Simulation summary

r2SCAN+rVV10 gives BuSH adsorbed on α-quartz SiO2(0001) with 9.7 geminal silanols per nm² (molecularly adsorbed at 0.70 per nm²) an O-H(surf)···S hydrogen bond length (shortest, H···S) of 2.13 Å.
transition-state theory on optB88-vdW//r2SCAN+rVV10 predicts that the reaction MoCl5 → MoCl4* + Cl* at a full inhibitor layer of butylphosphonic acid (bound by BuPO3H2 + OH* → PC4H10O3* + H2O; 4.5 per nm²), less one molecule per cell, on hydroxylated m-ZrO₂(-111) slab carrying 4.5 bridging OH per nm² (supercell area 1.33 nm², p_gas = 10 Pa) (remark: not checked against measurements; a product has no bond to the surface, and might desorb; a surface atom is drawn up, over an unknown barrier; an unconfirmed saddle; the reference layer relaxed to a lower form; with estimated vibrations) has a log10(net TOF / s⁻¹) at 250 °C, without competing reactions of -9.4, a log10(net TOF / s⁻¹) at 400 °C, without competing reactions of -7.4 and a log10(net TOF / s⁻¹) at 550 °C, without competing reactions of -6.1.
HSE06 ΔSCF on r2SCAN geometries predicts that a Ga atom (with a share of the trapped electrons; neighbours O at 1.84, 1.92 and 1.92 Å; nearest metal Zn at 2.51 Å; 1.67 Å from the defect) at an O vacancy (charge 0; the missing O was bonded to 1 In, 2 Ga and 1 Zn; nearest metals Ga at 1.7 Å, Zn at 1.8 Å, In at 2.4 Å, Ga at 2.5 Å and Ga at 3.4 Å) in low-density a-InGaZnO₄ (ρ = 5.53 g/cm³) (remark: not checked against measurements; a learned potential made the glass) has a gallium 2p core-level binding energy minus its mean value in the film without defects of -0.77 eV.
r2SCAN+rVV10 gives tetragonal Hf₀.₅Zr₀.₅O₂ in P42/nmc with Ge at 3.12% of the cation sites and uncompensated O vacancies at 1.56% of the O sites (σ = 0, single SQS configuration, Zr₁₆Hf₁₅GeO₆₃) (remark: not checked against measurements; the tetragonal cell is distorted, and is tetragonal only on average; the atoms moved further after the cell was relaxed, which leaves some stress) a polycrystalline bulk modulus in the Hill approximation of 207 GPa and a G_VRH of 71 GPa.
ωB97M-V//ωB97X-D3(BJ) predicts that Cl⁻ formation from gaseous BCl(OH) by electron-induced ion-pair dissociation, leaving B(OH)⁺ (remark: not checked against measurements) has a reaction threshold energy from thermochemistry at 0 K of 9.16 eV.
r2SCAN+rVV10 gives the reaction Ti(NMe2)4 → Ti(NMe2)3* + NMe2* (dissociative adsorption) on bare Ru(0001) surface (cell cross-section 1.01 nm² parallel to the surface) (remark: not checked against measurements) a ΔE_ads before reaction (negative if bound) of -3.74 eV, an E(product) − E(separated reactants) of -3.13 eV and a reaction energy ΔE, separated reactants → product, at the most favorable site found of -4.08 eV.
scalar-relativistic LDA gives an isolated Ga⁰–Hf⁰ atom pair (lowest state found, classical two-body scattering using the repulsive portion of V(R), COM collision energy) (remark: not checked against measurements) a transport cross-section σtr at E = 100 eV of 4.42 Å², a transport cross-section σtr at E = 300 eV of 2.83 Å², a transport cross-section σtr at E = 1000 eV of 1.62 Å² and a transport cross-section σtr at E = 3000 eV of 0.910 Å².
r2SCAN+rVV10 predicts that an O atom (bonded to C, and to Si and Ti of the surface) of intact adsorbed acetone on TiSi₂(001) (Strukturbericht C54, clean surface) (adsorbate coverage of 0.64 per nm²) (remark: the thin slab distorts; the surface is metastable, as it has a lower form) has a d(O–C) of 1.47 Å, an O(adsorbate)-Si(surface) bond distance of 1.80 Å, an O(adsorbate)-Ti(surface) bond distance of 2.22 Å and a perpendicular height above the outermost heavy atom of the adsorbate-free substrate of 1.4 Å.
LC-ωPBE-D3(BJ)/SMD//B3LYP-D4 with no outer waters and a literature proton hydration energy predicts that the aqueous equilibrium C3H6O3 ⇌ C3H5O3⁻ + H⁺ (ligand, in any protonation state: L-lactate) (remark: the same calculation in ωB97M-V/SMD missed its lab check; the method's mean absolute error on like measurements is 3.8 log units) has a −log₁₀ Ka (T = 25 °C) of 6.2.
RPBE on rescaled PBEsol geometries gives a free-standing 0.49 nm thick (110) film of Co (Fm-3m) (4 atomic layers, 300 K, current along [001]) (remark: not checked against measurements) a ballistic conductance divided by width (Gb/W) of 8.36 G₀/nm, a ballistic conductance per unit area of 1.29 ×10¹⁵ S/m², a ballistic conductance per unit area normalised by its bulk value of 0.785, a bulk-normalized conductivity (CRTA, same τ as bulk) of 0.808 and a G↑/(G↑ + G↓) in the ballistic limit (↑ = majority spin) of 38 %.
harmonic transition-state theory on RPBE//rev-vdW-DF2 predicts that the reaction CH2CHOH* → CH2COH* + H* on Ni(111) has a 200 °C forward rate constant, log10(k/s⁻¹) of 7.7, a 300 °C forward rate constant, log10(k/s⁻¹) of 8.6, a 400 °C forward rate constant, log10(k/s⁻¹) of 9.3, a log₁₀(k_−1/s⁻¹), reverse step, per site with θ = 1 for each reacting adsorbate, T = 300 °C of 7.9 and a log10 of the reaction probability per incident gas molecule at 300 °C of -7.9.
B2GP-PLYP-D3(BJ)//ωB97X-D3(BJ) predicts that the gas-phase dissociative electron attachment e⁻ + MoO2Cl(OtBu) → MoO2Cl + OtBu⁻ (remark: not checked against measurements) has a reaction threshold energy from thermochemistry at 0 K of 2.79 eV.